{"formula": "orthorhombic Zn₄CdS₂Se₃", "sg": "#44", "case": "I_S center (next to 4 Zn), 1 in 6", "xc": "DFT-LDA", "remark": "doubtful: it includes the strain energy of another functional's geometry", "substitutional energy [eV]": 2.12}
{"formula": "TiTa5C3", "sg": "R3", "case": "Nb substituting for Ta (site 2 of 3), 1 in 20", "xc": "PET-OMAD-S (machine-learned potential)", "substitutional energy [eV]": 0.17}
{"formula": "beta-Sr₂SiO₄", "sg": "#14", "case": "Nb_Si center, 1 in 4", "xc": "r²SCAN+rVV10", "substitutional energy [eV]": 3.17}
{"formula": "monoclinic SnGeSeTe", "sg": "#8", "case": "Sb_Se center, 1 in 9", "xc": "DFT-LDA", "remark": "doubtful: it includes the strain energy of another functional's geometry", "substitutional energy [eV]": 0.99}